DFT results

In experiments on Cu2GeS3 (Cc), the formation enthalpy is -213.7 kJ/mol, or -0.3691 eV/atom (298 K, EMF). Cu2GeS3 [Imm2] was studied in PET-OMat-S (machine-learned potential), where its formation energy equals -0.33 eV atom⁻¹.
Within GGA-PBEsol, ZrNiSn (zirconium nickel tin) [P63mc] is found to have a formation energy of -0.67 eV atom⁻¹.
Pt2AgZn [P4/mmm] was studied in HSE06, where its formation energy equals -0.39 eV atom⁻¹.
Ge1 Si9 Sn2 [P3m1] was studied in r2SCAN+rVV10, where its formation energy equals 0.12 eV atom⁻¹.
C5 Hf1 Nb2 Si2 [P3m1] was studied in r²SCAN, where its formation energy equals -0.12 eV atom⁻¹.
In the lab, N6 Zn1 (phase not stated) shows a formation enthalpy of 52 kcal/mol, or 0.322 eV/atom (298.15 K). Within LAK, N6 Zn1 [C2] (remark: doubtful: it includes the strain energy of another functional's geometry) is found to have a formation energy of 0.30 eV atom⁻¹.
Within WC, La3ZnIn2 [P4/mmm] is found to have a formation energy of -0.43 eV atom⁻¹.
Within GGA-PBEsol, Ir1 Pt2 Ti1 [P4/mmm] is found to have a formation energy of -0.83 eV atom⁻¹.
Within PBEsol+SOC, HfGe [Fm-3m] is found to have a formation energy of -0.65 eV atom⁻¹.
Within r²SCAN, CsBeAs [C2/m] is found to have a formation energy of -0.58 eV atom⁻¹.
Within MACE-MPA-0 (machine-learned potential), As1 Ni1 Pd1 [P-62m] is found to have a formation energy of -0.32 eV atom⁻¹.
Within r²SCAN, Ag9 Au1 [P4/mmm] is found to have a formation energy of -0.02 eV atom⁻¹.
Mo1 S6 Ta1 V1 [P3m1] was studied in LDA (remark: doubtful: it includes the strain energy of another functional's geometry), where its formation energy equals -1.07 eV atom⁻¹.
C1 Cd1 Zr2 [P63/mmc] was studied in optB86b-vdW, where its formation energy equals -0.61 eV atom⁻¹.
Within HSE06, Al2 Cu1 Ni1 Ti2 Zn2 [P-4m2] is found to have a formation energy of -0.29 eV atom⁻¹.
K2 Nb1 O6 Sn1 [Fm-3m] was studied in LDA, where its formation energy equals -2.32 eV atom⁻¹.
Hf1 O8 Ti2 Zr1 [Imm2] was studied in MACE-MPA-0 (machine-learned potential), where its formation energy equals -3.36 eV atom⁻¹.
Al2 As1 Ni3 [R-3m] was studied in LDA, where its formation energy equals -0.36 eV atom⁻¹.
Within MACE-MPA-0 (machine-learned potential), ZrIrRhIn [I-4m2] is found to have a formation energy of -0.68 eV atom⁻¹.
Within TM, As1 Hg1 O1 Se1 [C2] is found to have a formation energy of -0.49 eV atom⁻¹.
Fe1 H2 Ti2 [I4/mmm] was studied in r²SCAN, where its formation energy equals -0.36 eV atom⁻¹.
Within LAK, CdAl4N4Te [R3m] (remark: doubtful: it includes the strain energy of another functional's geometry) is found to have a formation energy of -1.09 eV atom⁻¹.
Within GGA-PBEsol, Cs2CaTe2 [Ibam] is found to have a formation energy of -1.25 eV atom⁻¹.
Within optB86b-vdW, RuCu3 [Pmmm] is found to have a formation energy of 0.22 eV atom⁻¹.